First-principles data

Cd3ZnSe4 in P-43m was studied in r²SCAN+rVV10, where its highest AO figure of merit for longitudinal acoustic waves equals 13.16 10⁻¹⁵ s³/kg, its largest Brillouin scattering figure of merit n⁷p²/ρv equals 9.0 10⁻⁹ m² s/kg, its pressure coefficient of the mean refractive index equals -5.82 10⁻³ per GPa and its maximum stress-optic coefficient equals 30.67 per TPa.
Hg₂CdZnS₄ in I4̄2m was studied in r²SCAN+rVV10, where its highest AO figure of merit for longitudinal acoustic waves equals 29.95 10⁻¹⁵ s³/kg, its largest Brillouin scattering figure of merit n⁷p²/ρv equals 176 10⁻⁹ m² s/kg, its pressure coefficient of the mean refractive index equals -9.27 10⁻³ per GPa and its maximum stress-optic coefficient equals 44.41 per TPa.